DFT results

Crystal  Symmetry  Case  Theory  B$_0$ [GPa]
cubic HfTa$_3$  #225  -  r2SCAN meta-GGA  173
orthorhombic Cu$_3$Pd$_3$V$_2$  #69  -  HSE06 hybrid DFT  129
SiBr3  R-3  on the lattice of SiI3  HSE06+D3  1
K2ZnSe2  Ibam  on the lattice of K2MnSe2  GGA-PBEsol  20
cubic Hf$_3$Pt  #223  -  GGA-PBEsol  159
NbMnNiAl  F-43m  on the lattice of NbMnIrAl  r2SCAN meta-GGA  109
tetragonal Br$_4$CuIn  #82  -  HSE06 hybrid DFT  4
rhombohedral RuY  #166  -  HSE06 hybrid DFT  104